Relaxed structures from a DFT study of interstitial Ta at the 90° Shockley partial in Si (Fd-3m)

They can include metastable forms and reference structures, such as a clean host or a free molecule. Learned potentials proposed many of the starting structures, and made any amorphous part.

The defect in the dipole's cell (Si576Ta, charge +3, net moment 0.5 μB), relaxed in r2SCAN:
577
Lattice="18.8433 -18.9121 -0.0004 21.0148 18.9121 -0.0003 0 0 15.3992" pbc="T T T"
Si 16.458 -12.982 0.037
Si 23.086 -12.983 0.044
Si 18.673 -12.198 0.035
Si 25.261 -12.146 0.039
Si 11.929 -9.848 0.025
Si 7.478 -6.657 0.046
Si 9.707 -5.79 0.043
Si 31.954 -2.98 0.021
Si 30.727 3.375 0.033
Si 30.723 5.797 0.028
Si 32.951 6.665 0.036
Si 26.255 9.063 -0.001
Si 28.495 9.857 0.026
Si 15.193 12.151 0.017
Si 21.764 12.211 0.032
Si 17.364 12.988 0.032
Si 23.978 13 0.043
Si 21.012 -16.146 0.093
Si 16.567 -15.341 0.074
Si 9.697 -3.374 0.065
Si 5.078 -2.748 0.102
Si 31.52 -0.52 0.072
Si 35.369 2.768 0.077
Si 8.644 2.897 0.129
Si 4.347 3.573 0.098
Si 17.278 15.337 0.075
Si 23.882 15.36 0.083
Si 19.449 16.163 0.084
Si 37.998 -0.389 0.151
Si 2.494 0.408 0.177
Si 35.759 0.422 0.184
Si 4.747 -0.393 0.252
Si 9.088 0.62 0.529
Si 11.355 0.628 1.425
Si 28.786 -0.458 1.742
Si 15.733 -0.396 1.693
Si 24.632 0.419 1.73
Si 26.307 -3.62 1.846
Si 13.145 -3.476 1.823
Si 19.889 -3.542 1.836
Si 28.491 -2.864 1.823
Si 15.442 -2.743 1.822
Si 22.123 -2.73 1.832
Si 22.379 -0.379 1.771
Si 17.992 0.394 1.76
Si 18.278 2.743 1.82
Si 24.95 2.762 1.836
Si 11.772 2.91 1.783
Si 27.246 3.504 1.843
Si 13.985 3.597 1.804
Si 20.511 3.551 1.834
Si 14.05 5.936 1.845
Si 15.286 -9.845 1.923
Si 21.938 -9.845 1.92
Si 28.517 -9.797 1.871
Si 17.518 -9.059 1.915
Si 24.136 -9.043 1.913
Si 30.738 -6.794 1.87
Si 17.55 -6.694 1.877
Si 24.138 -6.701 1.879
Si 26.351 -5.952 1.863
Si 13.082 -5.857 1.877
Si 19.783 -5.902 1.872
Si 20.628 5.91 1.871
Si 27.328 5.878 1.887
Si 29.592 6.623 1.944
Si 16.258 6.697 1.866
Si 22.859 6.703 1.88
Si 9.684 6.798 1.863
Si 16.288 9.041 1.905
Si 29.61 9.03 1.949
Si 22.901 9.066 1.917
Si 11.902 9.8 1.87
Si 18.484 9.846 1.914
Si 25.131 9.851 1.928
Si 17.699 -16.138 2.007
Si 19.898 -15.346 2.009
Si 13.079 -13.031 1.966
Si 19.784 -12.991 1.966
Si 15.31 -12.219 1.956
Si 21.983 -12.199 1.962
Si 10.813 -9.028 1.951
Si 10.826 -6.623 1.955
Si 32.928 -6.039 1.955
Si 6.324 -5.888 1.976
Si 32.967 -3.72 2.035
Si 6.252 -3.515 2.014
Si 35.059 -2.753 2.018
Si 8.471 -2.65 2.026
Ta 30.842 -1.857 2.004
Si 31.933 2.623 1.986
Si 5.439 2.769 2.034
Si 34.169 3.501 1.992
Si 7.568 3.662 2.041
Si 7.505 5.994 1.97
Si 18.459 12.2 1.954
Si 25.112 12.221 1.963
Si 20.654 13.001 1.963
Si 20.554 15.357 2.005
Si 22.749 16.154 2.014
Si 1.429 -0.397 2.096
Si 34.679 -0.415 2.104
Si 39.04 0.416 2.082
Si 32.396 0.278 2.186
Si 5.81 0.422 2.202
Si 8.088 -0.313 2.389
Si 12.369 -0.306 3.418
Si 14.66 0.405 3.595
Si 12.024 -2.649 3.74
Si 19.061 -0.4 3.694
Si 25.564 -0.38 3.703
Si 21.309 0.413 3.707
Si 27.771 0.382 3.651
Si 14.991 2.749 3.721
Si 17.213 3.535 3.747
Si 10.771 3.758 3.733
Si 18.629 -9.844 3.846
Si 25.22 -9.822 3.844
Si 14.162 -9.055 3.844
Si 20.844 -9.053 3.84
Si 27.421 -9.052 3.8
Si 14.192 -6.672 3.806
Si 20.867 -6.695 3.804
Si 27.413 -6.73 3.794
Si 29.638 -6.054 3.774
Si 16.445 -5.905 3.797
Si 23.08 -5.893 3.802
Si 29.614 -3.74 3.779
Si 16.543 -3.541 3.754
Si 23.162 -3.539 3.771
Si 18.802 -2.753 3.757
Si 25.373 -2.732 3.786
Si 28.326 2.694 3.786
Si 21.593 2.763 3.759
Si 23.851 3.557 3.767
Si 17.323 5.892 3.787
Si 23.964 5.918 3.803
Si 10.776 6.063 3.776
Si 12.996 6.739 3.774
Si 19.537 6.696 3.799
Si 26.216 6.687 3.817
Si 13.003 9.06 3.798
Si 19.577 9.055 3.836
Si 15.205 9.819 3.836
Si 21.79 9.85 3.846
Si 21.009 -16.15 3.943
Si 16.556 -15.349 3.922
Si 16.45 -12.99 3.887
Si 23.081 -12.99 3.894
Si 18.667 -12.204 3.884
Si 25.255 -12.157 3.889
Si 11.923 -9.858 3.873
Si 7.479 -6.658 3.895
Si 9.707 -5.79 3.892
Si 9.698 -3.374 3.914
Si 35.356 2.757 3.928
Si 30.69 3.35 3.889
Si 4.345 3.569 3.948
Si 30.705 5.779 3.876
Si 32.937 6.651 3.885
Si 26.254 9.064 3.85
Si 28.495 9.854 3.875
Si 15.19 12.152 3.883
Si 21.764 12.211 3.884
Si 17.36 12.991 3.882
Si 23.978 12.999 3.893
Si 17.285 15.342 3.937
Si 23.881 15.359 3.934
Si 19.452 16.164 3.939
Si 31.846 -2.992 4.038
Si 5.078 -2.749 3.952
Si 37.957 -0.393 4.001
Si 2.492 0.405 4.03
Si 35.696 0.405 4.038
Si 8.645 2.897 3.978
Si 4.747 -0.393 4.103
Si 31.109 -0.612 4.277
Si 9.091 0.62 4.378
Si 11.357 0.628 5.274
Si 28.936 -0.567 5.401
Si 15.732 -0.396 5.546
Si 17.991 0.393 5.616
Si 24.559 0.428 5.643
Si 11.772 2.911 5.633
Si 28.516 -9.799 5.723
Si 30.728 -6.78 5.721
Si 17.548 -6.696 5.728
Si 24.149 -6.698 5.73
Si 13.082 -5.857 5.726
Si 19.779 -5.905 5.726
Si 26.355 -5.93 5.715
Si 26.416 -3.596 5.689
Si 13.146 -3.476 5.673
Si 19.879 -3.546 5.691
Si 28.625 -2.868 5.685
Si 15.443 -2.743 5.673
Si 22.108 -2.735 5.696
Si 22.333 -0.381 5.656
Si 18.277 2.742 5.671
Si 24.936 2.767 5.699
Si 27.233 3.519 5.717
Si 13.986 3.597 5.654
Si 20.51 3.55 5.688
Si 14.05 5.936 5.696
Si 20.628 5.91 5.722
Si 27.321 5.888 5.747
Si 16.258 6.695 5.716
Si 22.859 6.704 5.733
Si 9.684 6.798 5.713
Si 11.899 9.812 5.715
Si 13.079 -13.028 5.814
Si 19.781 -12.992 5.815
Si 15.309 -12.217 5.805
Si 21.981 -12.2 5.812
Si 15.285 -9.844 5.773
Si 21.939 -9.845 5.77
Si 17.517 -9.06 5.766
Si 10.812 -9.029 5.8
Si 24.136 -9.041 5.764
Si 10.826 -6.624 5.804
Si 32.919 -6.007 5.803
Si 6.325 -5.888 5.825
Si 31.934 2.638 5.831
Si 34.165 3.508 5.838
Si 7.505 5.993 5.821
Si 29.589 6.622 5.796
Si 16.288 9.038 5.757
Si 29.61 9.029 5.799
Si 22.901 9.066 5.768
Si 18.483 9.848 5.765
Si 25.131 9.851 5.779
Si 18.454 12.203 5.805
Si 25.113 12.221 5.813
Si 20.651 13.002 5.813
Si 17.694 -16.141 5.855
Si 19.894 -15.349 5.858
Si 6.253 -3.516 5.863
Si 35.029 -2.75 5.856
Si 8.472 -2.65 5.875
Si 1.416 -0.399 5.942
Si 39.02 0.412 5.926
Si 5.44 2.768 5.883
Si 7.569 3.662 5.89
Si 20.554 15.358 5.858
Si 22.749 16.154 5.866
Si 32.918 -3.676 5.961
Si 34.61 -0.415 5.97
Si 5.816 0.422 6.049
Si 32.304 0.273 6.082
Si 8.092 -0.313 6.237
Si 12.368 -0.306 7.269
Si 27.961 0.342 7.376
Si 14.658 0.407 7.447
Si 25.689 -0.386 7.506
Si 27.416 -9.053 7.65
Si 27.415 -6.734 7.64
Si 29.632 -6.055 7.637
Si 16.445 -5.904 7.648
Si 29.639 -3.754 7.613
Si 16.542 -3.541 7.607
Si 23.19 -3.532 7.615
Si 18.8 -2.753 7.614
Si 25.409 -2.734 7.604
Si 12.024 -2.648 7.59
Si 19.049 -0.399 7.56
Si 21.29 0.415 7.584
Si 28.37 2.675 7.617
Si 14.99 2.751 7.573
Si 21.589 2.765 7.616
Si 17.212 3.534 7.598
Si 23.847 3.562 7.628
Si 10.77 3.758 7.583
Si 17.323 5.89 7.637
Si 10.775 6.063 7.627
Si 12.993 6.744 7.623
Si 19.536 6.696 7.65
Si 12.997 9.066 7.646
Si 16.451 -12.987 7.735
Si 23.08 -12.991 7.743
Si 18.668 -12.202 7.733
Si 25.253 -12.159 7.738
Si 11.926 -9.851 7.723
Si 18.632 -9.841 7.695
Si 25.219 -9.826 7.694
Si 14.165 -9.051 7.693
Si 20.847 -9.05 7.69
Si 7.479 -6.657 7.745
Si 14.193 -6.67 7.656
Si 20.875 -6.691 7.654
Si 23.088 -5.887 7.65
Si 9.708 -5.79 7.741
Si 30.715 3.371 7.737
Si 30.714 5.791 7.727
Si 23.962 5.923 7.659
Si 26.214 6.694 7.674
Si 32.944 6.661 7.735
Si 19.577 9.055 7.685
Si 26.253 9.069 7.704
Si 15.199 9.825 7.68
Si 21.79 9.85 7.696
Si 28.496 9.856 7.724
Si 15.179 12.159 7.728
Si 21.764 12.21 7.731
Si 17.351 12.998 7.729
Si 23.979 12.999 7.742
Si 21.01 -16.15 7.79
Si 16.555 -15.347 7.769
Si 9.698 -3.374 7.764
Si 31.76 -2.881 7.832
Si 5.081 -2.749 7.8
Si 37.941 -0.392 7.848
Si 35.354 2.76 7.774
Si 8.645 2.897 7.829
Si 4.345 3.568 7.796
Si 17.261 15.35 7.784
Si 23.885 15.359 7.782
Si 19.435 16.165 7.783
Si 4.75 -0.394 7.947
Si 2.497 0.406 7.867
Si 35.674 0.403 7.886
Si 31.302 -0.6 8.129
Si 9.09 0.62 8.229
Si 11.355 0.629 9.124
Si 29.062 -0.602 9.173
Si 15.726 -0.396 9.4
Si 26.43 -3.58 9.53
Si 13.144 -3.475 9.524
Si 19.897 -3.54 9.541
Si 28.645 -2.886 9.514
Si 15.441 -2.742 9.524
Si 22.133 -2.732 9.54
Si 22.394 -0.381 9.49
Si 17.982 0.395 9.474
Si 24.651 0.415 9.456
Si 18.275 2.744 9.524
Si 24.96 2.76 9.541
Si 11.771 2.911 9.484
Si 27.258 3.501 9.548
Si 13.983 3.602 9.505
Si 20.507 3.553 9.542
Si 14.046 5.943 9.547
Si 15.292 -9.835 9.622
Si 21.944 -9.841 9.62
Si 28.516 -9.797 9.572
Si 17.524 -9.053 9.616
Si 10.814 -9.025 9.649
Si 24.14 -9.035 9.613
Si 30.735 -6.785 9.57
Si 17.555 -6.689 9.578
Si 24.16 -6.69 9.578
Si 13.082 -5.856 9.576
Si 19.788 -5.9 9.575
Si 26.365 -5.918 9.558
Si 20.627 5.912 9.574
Si 27.332 5.877 9.589
Si 29.594 6.63 9.644
Si 16.256 6.697 9.563
Si 22.857 6.706 9.586
Si 9.683 6.799 9.563
Si 16.287 9.039 9.598
Si 29.611 9.034 9.649
Si 22.9 9.069 9.619
Si 11.899 9.812 9.571
Si 18.482 9.848 9.611
Si 25.13 9.854 9.632
Si 18.454 12.202 9.646
Si 17.7 -16.136 9.699
Si 19.899 -15.345 9.705
Si 13.092 -13.01 9.663
Si 19.785 -12.989 9.663
Si 15.319 -12.205 9.655
Si 21.984 -12.196 9.661
Si 10.827 -6.622 9.655
Si 32.918 -5.991 9.65
Si 6.325 -5.888 9.675
Si 32.875 -3.662 9.713
Si 6.253 -3.515 9.714
Si 34.999 -2.756 9.708
Si 8.472 -2.65 9.725
Si 31.959 2.671 9.689
Si 5.438 2.768 9.732
Si 34.184 3.532 9.688
Si 7.567 3.662 9.74
Si 7.504 5.993 9.671
Si 25.113 12.223 9.664
Si 20.651 13.001 9.658
Si 20.552 15.357 9.697
Si 22.749 16.154 9.71
Si 1.431 -0.398 9.78
Si 34.632 -0.41 9.842
Si 39.045 0.418 9.751
Si 5.812 0.422 9.898
Si 32.349 0.33 9.972
Si 8.089 -0.313 10.087
Si 12.363 -0.306 11.12
Si 28.073 0.329 11.198
Si 25.768 -0.386 11.34
Si 14.651 0.407 11.297
Si 12.022 -2.649 11.44
Si 19.07 -0.398 11.401
Si 21.323 0.412 11.415
Si 14.988 2.751 11.421
Si 17.209 3.538 11.448
Si 10.77 3.76 11.434
Si 18.639 -9.834 11.545
Si 25.223 -9.821 11.542
Si 14.169 -9.045 11.543
Si 20.854 -9.044 11.54
Si 27.42 -9.044 11.499
Si 14.195 -6.665 11.506
Si 20.884 -6.685 11.504
Si 27.423 -6.724 11.485
Si 29.64 -6.042 11.484
Si 16.448 -5.901 11.497
Si 23.099 -5.88 11.498
Si 29.651 -3.738 11.464
Si 16.546 -3.538 11.454
Si 23.21 -3.523 11.467
Si 18.806 -2.75 11.458
Si 25.435 -2.727 11.451
Si 28.398 2.675 11.456
Si 21.6 2.763 11.461
Si 23.86 3.555 11.469
Si 17.321 5.894 11.486
Si 23.967 5.917 11.505
Si 10.775 6.065 11.478
Si 12.991 6.749 11.479
Si 19.534 6.699 11.499
Si 26.22 6.685 11.517
Si 12.995 9.073 11.503
Si 19.575 9.057 11.534
Si 15.203 9.817 11.527
Si 21.788 9.853 11.546
Si 21.009 -16.148 11.64
Si 16.572 -15.336 11.619
Si 16.461 -12.978 11.584
Si 23.081 -12.989 11.593
Si 18.677 -12.195 11.583
Si 25.255 -12.155 11.589
Si 11.93 -9.843 11.573
Si 7.479 -6.657 11.595
Si 9.707 -5.79 11.592
Si 9.697 -3.374 11.615
Si 31.784 -2.883 11.629
Si 35.376 2.774 11.618
Si 30.73 3.4 11.579
Si 4.344 3.57 11.646
Si 30.721 5.811 11.579
Si 32.953 6.672 11.584
Si 26.256 9.064 11.551
Si 28.496 9.856 11.575
Si 15.19 12.146 11.553
Si 21.763 12.213 11.58
Si 17.359 12.991 11.576
Si 23.977 13.001 11.592
Si 17.276 15.342 11.607
Si 23.881 15.361 11.631
Si 19.449 16.163 11.626
Si 5.078 -2.748 11.65
Si 38.005 -0.388 11.682
Si 2.493 0.407 11.718
Si 35.772 0.425 11.695
Si 8.644 2.899 11.679
Si 4.747 -0.393 11.798
Si 31.36 -0.601 11.964
Si 9.087 0.621 12.079
Si 11.352 0.628 12.975
Si 29.14 -0.564 13.072
Si 15.73 -0.395 13.244
Si 22.414 -0.38 13.33
Si 17.988 0.396 13.312
Si 24.683 0.41 13.286
Si 11.77 2.91 13.334
Si 28.518 -9.79 13.422
Si 30.731 -6.755 13.428
Si 17.557 -6.687 13.427
Si 24.169 -6.682 13.427
Si 13.083 -5.855 13.426
Si 19.789 -5.897 13.422
Si 26.378 -5.905 13.406
Si 26.459 -3.566 13.384
Si 13.145 -3.475 13.373
Si 19.896 -3.538 13.387
Si 28.678 -2.837 13.366
Si 15.442 -2.742 13.372
Si 22.131 -2.728 13.38
Si 18.276 2.745 13.37
Si 24.968 2.757 13.386
Si 27.267 3.494 13.386
Si 13.983 3.598 13.354
Si 20.51 3.553 13.384
Si 14.049 5.937 13.395
Si 20.628 5.912 13.42
Si 27.336 5.873 13.435
Si 16.256 6.697 13.415
Si 22.859 6.705 13.431
Si 9.684 6.804 13.414
Si 11.897 9.831 13.43
Si 13.102 -12.996 13.513
Si 19.788 -12.986 13.515
Si 15.329 -12.198 13.505
Si 21.987 -12.193 13.512
Si 15.296 -9.829 13.472
Si 21.948 -9.837 13.47
Si 10.815 -9.026 13.501
Si 17.527 -9.049 13.465
Si 24.146 -9.028 13.462
Si 10.827 -6.622 13.505
Si 32.939 -6.029 13.489
Si 6.324 -5.888 13.525
Si 32.949 -3.705 13.463
Si 35.055 -2.762 13.548
Si 31.983 2.71 13.524
Si 34.209 3.549 13.537
Si 7.506 5.997 13.52
Si 29.596 6.631 13.496
Si 16.288 9.04 13.45
Si 29.611 9.035 13.501
Si 22.9 9.067 13.467
Si 18.483 9.848 13.463
Si 25.131 9.852 13.478
Si 18.457 12.202 13.498
Si 25.112 12.222 13.512
Si 20.652 13.002 13.51
Si 20.552 15.358 13.549
Si 17.702 -16.135 13.554
Si 19.901 -15.343 13.558
Si 6.251 -3.515 13.563
Si 8.47 -2.65 13.575
Si 1.433 -0.396 13.639
Si 34.785 -0.407 13.643
Si 32.573 0.392 13.641
Si 39.048 0.419 13.616
Si 5.439 2.77 13.583
Si 7.568 3.664 13.591
Si 22.748 16.155 13.563
Si 5.809 0.423 13.749
Si 8.087 -0.313 13.938
Si 12.366 -0.306 14.968
Si 28.071 0.347 15.083
Si 14.657 0.406 15.144
Si 19.066 -0.398 15.24
Si 25.759 -0.377 15.203
Si 21.316 0.413 15.246
Si 27.434 -9.027 15.35
Si 27.438 -6.697 15.335
Si 16.447 -5.902 15.346
Si 23.093 -5.883 15.344
Si 29.679 -3.651 15.332
Si 16.545 -3.539 15.303
Si 23.191 -3.526 15.311
Si 18.804 -2.75 15.305
Si 25.414 -2.718 15.281
Si 12.023 -2.649 15.289
Si 14.99 2.75 15.27
Si 28.387 2.693 15.316
Si 21.597 2.764 15.306
Si 17.212 3.537 15.297
Si 23.857 3.555 15.31
Si 10.769 3.758 15.283
Si 17.323 5.893 15.336
Si 10.776 6.063 15.326
Si 12.994 6.741 15.324
Si 19.536 6.697 15.348
Si 13.001 9.062 15.344
Si 18.635 -9.837 15.395
Si 25.232 -9.808 15.392
Si 14.167 -9.048 15.394
Si 20.851 -9.047 15.389
Si 14.194 -6.668 15.356
Si 20.878 -6.687 15.352
Si 29.661 -5.988 15.362
Si 23.966 5.917 15.351
Si 26.219 6.684 15.362
Si 19.576 9.056 15.384
Si 15.205 9.819 15.38
Si 21.79 9.851 15.395
